Calculated properties

crystal & case & method & remark & result \\
\hline
amorphous InGaZnO$_4$ quenched at 3 K/ps & Zn atom (bonded to 5 O at 1.92 to 2.29 Å), non-defective cell, melt-quench realization 2 & LAK on r2SCAN geometries & such values missed their lab check; a learned potential made the glass; the sign means little, as η is near 1 & quadrupole coupling C_Q of ⁶⁷Zn -25.3 MHz \\
non-crystalline In–Ga–Zn oxide with [In]:[Ga]:[Zn] = 1:2:1 & Zn atom (bonded to 5 O; 3.00 Å from the defect) at interstitial H (charge -1; as H on metal; nearest metals Zn at 1.7 Å, In at 2.0 Å, In at 2.6 Å, Zn at 3.0 Å and Ga at 3.1 Å) & LAK on r2SCAN geometries & such values missed their lab check; a learned potential made the glass; usually not the lowest form at this charge & quadrupole coupling C_Q of ⁶⁷Zn -18.2 MHz \\
non-crystalline In–Ga–Zn oxide with [In]:[Ga]:[Zn] = 5:1:6 & Zn atom (neighbours O at 1.94, 1.95, 1.97 and 2.00 Å; nearest metal Zn at 2.85 Å; 3.74 Å from the defect) at interstitial H (charge +1; as a hydroxyl; nearest metals Zn at 2.5 Å, Zn at 2.6 Å, In at 2.7 Å, In at 3.0 Å and Zn at 3.3 Å) & DFT (r2SCAN) & such values missed their lab check; a learned potential made the glass & quadrupole coupling C_Q of ⁶⁷Zn 16.7 MHz; field-gradient asymmetry η 0.38 \\
non-crystalline In–Ga–Zn oxide with [In]:[Ga]:[Zn] = 2:1:1 & Zn atom (bonded to 4 O; 3.84 Å from the defect) at an O vacancy (charge 0; the missing O was bonded to 2 In and 2 Zn; nearest metals In at 1.3 Å, In at 1.8 Å, Zn at 2.3 Å, Zn at 2.7 Å and Ga at 3.5 Å) & HSE06 on r2SCAN geometries & such values missed their lab check; a learned potential made the glass; includes a lasting rearrangement of the glass; the sign means little, as η is near 1 & quadrupole coupling C_Q of ⁶⁷Zn -17.0 MHz \\
non-crystalline In–Ga–Zn oxide with [In]:[Ga]:[Zn] = 1:4:1 & Zn atom (bonded to 4 O; 3.03 Å from the defect) at an O vacancy holding two H (charge +2; as one H on metal and a hydroxyl; the missing O was bonded to 1 In and 2 Ga; nearest metals Ga at 1.6 Å, Ga at 2.0 Å, In at 2.6 Å, Ga at 3.2 Å and Ga at 3.3 Å) & DFT (r2SCAN) & such values missed their lab check; a learned potential made the glass & quadrupole coupling C_Q of ⁶⁷Zn 30.9 MHz; field-gradient asymmetry η 0.86 \\
non-crystalline In–Ga–Zn oxide with [In]:[Ga]:[Zn] = 3:1:2 & Zn atom (bonded to 4 O; to 5 O without the defect; 3.88 Å from the defect) at an O vacancy (charge +2; the missing O was bonded to 2 In, 1 Ga and 1 Zn; nearest metals In at 2.1 Å, In at 2.3 Å, Ga at 2.4 Å, Zn at 2.9 Å and Ga at 3.3 Å) & LAK on r2SCAN geometries & such values missed their lab check; a learned potential made the glass; includes a lasting rearrangement of the glass & quadrupole coupling C_Q of ⁶⁷Zn -18.8 MHz \\
amorphous gallium-zinc oxide (1:5 Ga:Zn) & Zn atom (bonded to 4 O; 3.51 Å from the defect) at interstitial H (charge -1; as H on metal; nearest metals Zn at 1.7 Å, Zn at 1.8 Å, Zn at 2.6 Å, Zn at 3.3 Å and Zn at 3.3 Å) & LAK on r2SCAN geometries & such values missed their lab check; a learned potential made the glass; usually not the lowest form at this charge & quadrupole coupling C_Q of ⁶⁷Zn 7.8 MHz \\
amorphous indium-zinc oxide (1:2 In:Zn) & Zn atom (bonded to 4 O; 3.03 Å from the defect) at an O vacancy (charge +2; the missing O was bonded to 4 In; nearest metals In at 2.4 Å, In at 2.4 Å, In at 2.5 Å, In at 2.7 Å and Zn at 3.0 Å) & LAK on r2SCAN geometries & such values missed their lab check; a learned potential made the glass; the structure isn't a minimum in HSE06 & quadrupole coupling C_Q of ⁶⁷Zn -28.4 MHz \\
non-crystalline In–Ga–Zn oxide with [In]:[Ga]:[Zn] = 1:1:2 & Zn atom (bonded to 4 O; 3.99 Å from the defect) at interstitial H (charge -1; as a hydroxyl; nearest metals Zn at 2.6 Å, Zn at 2.6 Å, Ga at 2.6 Å, Ga at 2.6 Å and In at 2.9 Å) & HSE06 on r2SCAN geometries & such values missed their lab check; a learned potential made the glass; metals trap two of the electrons, and in HSE06 such forms are almost never as stable as charge +1; includes a lasting rearrangement of the glass & quadrupole coupling C_Q of ⁶⁷Zn 27.7 MHz \\
non-crystalline In–Ga–Zn oxide with [In]:[Ga]:[Zn] = 1:3:6 & Zn atom (bonded to 5 O at 1.96 to 2.16 Å), non-defective cell, melt-quench realization 2 & LAK on r2SCAN geometries & such values missed their lab check; a learned potential made the glass; the sign means little, as η is near 1 & quadrupole coupling C_Q of ⁶⁷Zn 3.8 MHz \\
amorphous indium-zinc oxide (1:3 In:Zn) & Zn atom (bonded to 4 O; 3.41 Å from the defect) at an O vacancy (charge 0; the missing O was bonded to 2 In and 2 Zn; nearest metals In at 1.4 Å, Zn at 2.1 Å, In at 2.7 Å, Zn at 3.2 Å and Zn at 3.3 Å) & LAK on r2SCAN geometries & such values missed their lab check; a learned potential made the glass; includes a lasting rearrangement of the glass & quadrupole coupling C_Q of ⁶⁷Zn -10.0 MHz \\
non-crystalline In–Ga–Zn oxide with [In]:[Ga]:[Zn] = 1:1:4 & Zn atom (bonded to 4 O at 1.94 to 2.07 Å), non-defective cell, melt-quench realization 2 & DFT (r2SCAN) & such values missed their lab check; a learned potential made the glass & quadrupole coupling C_Q of ⁶⁷Zn -18.2 MHz; field-gradient asymmetry η 0.67 \\
amorphous In-Zn oxide (In:Zn = 1:1) & Zn atom (bonded to 5 O at 1.98 to 2.14 Å), defect-free, quenched sample 2 & HSE06 on r2SCAN geometries & such values missed their lab check; a learned potential made the glass & quadrupole coupling C_Q of ⁶⁷Zn 14.0 MHz \\
amorphous indium-zinc oxide (2:1 In:Zn) & Zn atom (bonded to 4 O; 2.33 Å from the defect) at interstitial H (charge -1; as a hydroxyl; nearest metals Zn at 2.3 Å, Zn at 2.5 Å, In at 2.7 Å, In at 2.9 Å and In at 2.9 Å) & HSE06 on r2SCAN geometries & such values missed their lab check; a learned potential made the glass; it may ionize in a larger cell; metals trap two of the electrons, and in HSE06 such forms are almost never as stable as charge +1; includes a lasting rearrangement of the glass & quadrupole coupling C_Q of ⁶⁷Zn 38.0 MHz \\
non-crystalline In–Ga–Zn oxide with [In]:[Ga]:[Zn] = 2:1:3 & Zn atom (bonded to 4 O; 3.82 Å from the defect) at an O vacancy holding one H (charge +1; as H on metal; the missing O was bonded to 1 In, 2 Ga and 1 Zn; nearest metals Ga at 1.8 Å, Zn at 2.0 Å, Ga at 2.3 Å, In at 2.6 Å and In at 3.3 Å) & DFT (r2SCAN) & such values missed their lab check; a learned potential made the glass & quadrupole coupling C_Q of ⁶⁷Zn -31.8 MHz; field-gradient asymmetry η 0.67 \\
non-crystalline In–Ga–Zn oxide with [In]:[Ga]:[Zn] = 4:2:3 & Zn atom (bonded to 5 O; 3.88 Å from the defect) at an O vacancy (charge +2; the missing O was bonded to 1 In, 1 Ga and 2 Zn; nearest metals Zn at 2.3 Å, Zn at 2.3 Å, Ga at 2.9 Å, Ga at 3.2 Å and In at 3.7 Å) & LAK on r2SCAN geometries & such values missed their lab check; a learned potential made the glass; includes a lasting rearrangement of the glass & quadrupole coupling C_Q of ⁶⁷Zn 7.2 MHz \\
non-crystalline In–Ga–Zn oxide with [In]:[Ga]:[Zn] = 4:1:1 & Zn atom (bonded to 5 O at 2.01 to 2.18 Å), non-defective cell, melt-quench realization 2 & DFT (r2SCAN) & such values missed their lab check; a learned potential made the glass & quadrupole coupling C_Q of ⁶⁷Zn 26.5 MHz; field-gradient asymmetry η 0.14 \\
amorphous gallium-zinc oxide (1:1 Ga:Zn) & Zn atom (bonded to 4 O at 1.93 to 2.21 Å), non-defective cell, melt-quench realization 1 & r2SCAN with semicore states & such values missed their lab check; a learned potential made the glass; the sign means little, as η is near 1 & quadrupole coupling C_Q of ⁶⁷Zn 31.1 MHz \\